Within r2SCAN+rVV10, a surface Hf atom (bonded to 6 O and H; 1.6 Å below the adsorbate-free surface's top heavy atom) beside the adsorbed product of the step O-SiH2(NHtBu)* + H2O → O-SiH2(OH)* + tBuNH2 (earlier: SiH2(NHtBu)2 binds at O-H and loses NHtBu as tBuNH2) on hydroxylated monoclinic HfO2(-111), with 2.3 terminal OH and 2.3 bridging OH per nm² (coverage 0.76 per nm²) (remark: the product may have lower forms) is found to have a shortest bond length Hf-O of 2.01 Å, a longest bond length Hf-O of 2.20 Å and a bond length Hf-H of 2.06 Å.